Computed values

Within HSE06, a (110) slab of TiNbO4 (~7 Å slab cut parallel to {100} of the tetragonal parent structure, with Se occupying the outermost O sites) is found to have a density of states within about 0.2 eV of the Fermi level of 0.237 states/eV per atom.
Within r²SCAN+D3(BJ)-ATM, Sn2Ag3AuIn2Bi2 (space group P3m1) (remark: doubtful: the cell and its end members may not have kept one structure) is found to have an energy of mixing from SnAu2InBi and SnAg2InBi in the P3m1 structure of 90.00 meV/atom.
chrome carbide(110) surface (space group #63) (10.7 Å thick film) was studied in LDA (remark: doubtful: it includes the strain energy of another functional's geometry), where its surface energy equals 3.65 J/m².
Within vdW-DF-cx, the (10-10) surface of TaIrCo (space group P63/mmc) (7.3 Å film) is found to have a density of states within about 0.2 eV of the Fermi level of 0.680 states/eV per atom.
Nb7WCo16 (space group #215) was studied in HSE06, where its volume equals 12.2 Å³ per atom.
A (110) slab of ZrTiCu (approximately 9 Å thick, with Ag on the outermost Cu sites) was studied in HISS, where its theoretical band gap equals 0.00 eV.
Within r2SCAN, RbCoBiCl6 (space group #149) is found to have a formation energy of -1.37 eV per atom.
Within r²SCAN+D3(BJ)-ATM, NaAg2AsO4 (space group #121) is found to have a mean electron effective mass of 0.33 electron masses.
Within HSE06, Ru at the Co position (RuCo) in Co2AlSi2 (space group #164) (substituted fraction x = 1/12) is found to have a substitution energy of -0.14 eV.
Na at the Zn position (NaZn) in chalcopyrite zinc silicon phosphide (substituted fraction x = 1/8) was studied in r2SCAN, where its substitution energy equals 2.00 eV.
Within HSE06, the neutral O interstitial (O_i) in SrScPd2Al (space group #119) (25-atom supercell, referenced to the pure elements) (remark: doubtful: it includes the strain energy of another functional's geometry) is found to have a formation energy of -3.76 eV.
The (101) surface of BaScAs (space group P4/nmm) (4.0 Å film) was studied in BEEF-vdW, where its density of states within about 0.2 eV of the Fermi level equals 1.694 states/eV per atom.
Within HSE12s+SOC, the (110) surface of fluorite-type PtSn2 (space group Fm-3m) (6.8 Å film) is found to have a density of states within about 0.2 eV of the Fermi level of 0.510 states/eV per atom.
Within PBEsol, the (100) surface of HfNb3CN2 (space group Imm2) (11.0 Å film) is found to have a density of states within about 0.2 eV of the Fermi level of 0.516 states/eV per atom.
Pd2In(001) surface (space group #62) (8.2 Å thick film) was studied in HSE06 (remark: doubtful: it includes the strain energy of another functional's geometry), where its surface energy equals 1.28 J/m².
P at the O position (PO) (site 4 of 4) in BaH2O7Cl2 (space group #15) (substituted fraction x = 1/14) was studied in PBEsol, where its net spin moment of the cell equals 1 μB and its largest spin moment on one atom equals 0.382 μB.
Mn substituting for Ru in Hf2RuSi2 (space group C2/m) (1 in 6) was studied in HSE06, where its density of states within about 0.4 eV of the Fermi level equals 0.298 states/eV per atom.
AgSb (space group #11) was studied in PBEsol, where its lattice constant a equals 3.981 Å, its lattice constant b equals 4.209 Å, its lattice constant c equals 5.570 Å, its density equals 8.732 g/cm³, its mean distance to the nearest neighbour equals 2.820 Å and its mean distance from Ag to its 9 nearest neighbours equals 2.940 Å.
Within HSE06, orthorhombic silver gallium sulfide(010) surface (11.9 Å thick film) is found to have a mean distance to the nearest neighbour of 2.315 Å, a distance between the film's outermost nuclei of 11.01 Å and a shortest distance between two atoms of 2.145 Å.
MgTiAuAg(110) surface (space group #216) (9.1 Å thick film) was studied in r2SCAN, where its surface energy equals 1.33 J/m².
A neutral Mo-on-Ta antisite in TaWMo5 (space group I4mm) (35-atom cell, from the pure elements) was studied in SevenNet-l3i5 (machine-learned potential), where its formation energy equals 0.57 eV.
LaAlWO6(11-20) surface (space group #149) (7.6 Å thick film) was studied in PBEsol, where its electron affinity equals 3.93 eV.
Within r2SCAN, the (110) surface of Fe4Pd5 (space group I4/mmm) (11.3 Å film) is found to have a density of states within about 0.2 eV of the Fermi level of 0.644 states/eV per atom, a spin polarisation near the Fermi level of -58.77 % and a largest spin moment on one atom of 3.448 μB.
Neutral Pt on the Mn site (PtMn) in BaMnPtO6 (space group #149) (supercell size: 54 atoms) was studied in HISS, where its theoretical widest gap near the Fermi level equals 1.064 eV, its theoretical gap between filled and empty levels equals 1.064 eV, its net spin moment of the cell equals 3 μB and its largest spin moment on one atom equals 2.735 μB.
Within MS1, a neutral Si vacancy in Ge3Si (space group Pmc21) (32-atom cell, Ge-rich) (remark: doubtful: it includes the strain energy of another functional's geometry) is found to have a formation energy of 3.07 eV.
MgRuFeP2 (space group #119) was studied in HSE06, where its density of states within about 0.4 eV of the Fermi level equals 0.385 states/eV per atom.
Within r2SCAN, Hf6NiSe2(10-10) surface (space group #189) (12.7 Å thick film) is found to have a surface energy of 1.30 J/m².
Within r2SCAN, Pd5Au4Ag2(010) surface (space group #2) (14.5 Å thick film) is found to have a density of states within about 0.2 eV of the Fermi level of 0.516 states/eV per atom.
Pb substituting for Sn in TiNbZnSn (space group Pmmm) (1 in 8) was studied in HSE12, where its density of states within about 0.4 eV of the Fermi level equals 0.332 states/eV per atom.
CaAg2GeS4 (space group #23) was studied in r2SCAN, where its lattice constant a equals 6.832 Å, its lattice constant b equals 7.145 Å, its lattice constant c equals 7.167 Å, its density equals 4.335 g/cm³, its mean distance to the nearest neighbour equals 2.376 Å and its mean distance from Ag to its 5 nearest neighbours equals 2.694 Å.
Hf at the Ca position (HfCa) in Ca2In8Sn (space group #65) (substituted fraction x = 1/6) was studied in PBEsol, where its density of states within about 0.4 eV of the Fermi level equals 0.488 states/eV per atom.
A neutral Sr vacancy in SrMg2ScAu4 (space group R-3m) (32-atom cell, from the pure elements) was studied in PBEsol, where its formation energy equals 3.33 eV.